Calculated properties

compound  space group  functional  result
BaB2C2  P4/mbm  DFT-r2SCAN  EFG tensor eigenvalue V_zz for Ba -19.4 ×10²¹ V/m²; Ba quadrupolar asymmetry parameter η_Q 0.00; modulus of the barium nuclear quadrupole coupling e²Qq/h 110 MHz; highest NQR transition frequency for Ba 55.2 MHz; EFG tensor eigenvalue V_zz for B 2.69 ×10²¹ V/m²; B quadrupolar asymmetry parameter η_Q 0.13
Zr2CoRu  P4/mmm  DFT-r2SCAN  EFG tensor eigenvalue V_zz for Zr 2.76 ×10²¹ V/m²; Zr quadrupolar asymmetry parameter η_Q 1; modulus of the zirconium nuclear quadrupole coupling e²Qq/h 11.8 MHz; highest NQR transition frequency for Zr 3.11 MHz; EFG tensor eigenvalue V_zz for Co -0.38 ×10²¹ V/m²; Co quadrupolar asymmetry parameter η_Q 0.00
Na2Ag2TiS4  I-42m  r2SCAN+rVV10  EFG tensor eigenvalue V_zz for Ti -0.75 ×10²¹ V/m²; Ti quadrupolar asymmetry parameter η_Q 0.00; modulus of the titanium nuclear quadrupole coupling e²Qq/h 4.50 MHz; highest NQR transition frequency for Ti 0.964 MHz; EFG tensor eigenvalue V_zz for S 4.27 ×10²¹ V/m²; S quadrupolar asymmetry parameter η_Q 0.52
Li2FeGaO4  P2/m  r2SCAN+U  EFG tensor eigenvalue V_zz for Fe 1.93 ×10²¹ V/m²; Fe quadrupolar asymmetry parameter η_Q 0.19; EFG tensor eigenvalue V_zz for Ga 1.28 ×10²¹ V/m²; Ga quadrupolar asymmetry parameter η_Q 0.64; modulus of the gallium nuclear quadrupole coupling e²Qq/h 5.29 MHz; highest NQR transition frequency for Ga 2.82 MHz
vacancy-ordered double perovskite Cs2WCl6  -  r2SCAN+U+rVV10  EFG tensor eigenvalue V_zz for Cs 1.10 ×10²¹ V/m²; Cs quadrupolar asymmetry parameter η_Q 0.00; modulus of the cesium nuclear quadrupole coupling e²Qq/h 0.091 MHz; highest NQR transition frequency for Cs 0.020 MHz; EFG tensor eigenvalue V_zz for W 31.0 ×10²¹ V/m²; W quadrupolar asymmetry parameter η_Q 0.00
Co4AlSe8  F-43m  DFT-r2SCAN  EFG tensor eigenvalue V_zz for Co -1.70 ×10²¹ V/m²; Co quadrupolar asymmetry parameter η_Q 0.00; modulus of the cobalt nuclear quadrupole coupling e²Qq/h 17.3 MHz; highest NQR transition frequency for Co 3.70 MHz; EFG tensor eigenvalue V_zz for Al 0.00 ×10²¹ V/m²
ordered CdI1.5Br0.5  Pmm2  r2SCAN+rVV10  EFG tensor eigenvalue V_zz for Br -24.7 ×10²¹ V/m²; Br quadrupolar asymmetry parameter η_Q 0.86; modulus of the bromine nuclear quadrupole coupling e²Qq/h 184 MHz; highest NQR transition frequency for Br 103 MHz
FrY5S8  C2/m  r2SCAN+rVV10  EFG tensor eigenvalue V_zz for Fr -18.0 ×10²¹ V/m²; Fr quadrupolar asymmetry parameter η_Q 0.99
La3Y2NpN6  C2/m  DFT-r2SCAN  EFG tensor eigenvalue V_zz for Y 2.79 ×10²¹ V/m²; Y quadrupolar asymmetry parameter η_Q 0.04
V2Fe2Co2GaAl  P-4m2  DFT-r2SCAN  EFG tensor eigenvalue V_zz for Fe 0.41 ×10²¹ V/m²; Fe quadrupolar asymmetry parameter η_Q 0.26; EFG tensor eigenvalue V_zz for Co -0.35 ×10²¹ V/m²; Co quadrupolar asymmetry parameter η_Q 0.77; modulus of the cobalt nuclear quadrupole coupling e²Qq/h 3.54 MHz; highest NQR transition frequency for Co 0.711 MHz
C9H8ClNO3  P-1  r2SCAN+rVV10  EFG tensor eigenvalue V_zz for N -9.86 ×10²¹ V/m²; N quadrupolar asymmetry parameter η_Q 0.95; modulus of the nitrogen nuclear quadrupole coupling e²Qq/h 4.87 MHz; highest NQR transition frequency for N 4.82 MHz; EFG tensor eigenvalue V_zz for Cl 34.4 ×10²¹ V/m²; Cl quadrupolar asymmetry parameter η_Q 0.21
BaSr2MgO  P4/mmm  r2SCAN+rVV10  EFG tensor eigenvalue V_zz for O 0.78 ×10²¹ V/m²; O quadrupolar asymmetry parameter η_Q 0.00; modulus of the oxygen nuclear quadrupole coupling e²Qq/h 0.484 MHz; highest NQR transition frequency for O 0.145 MHz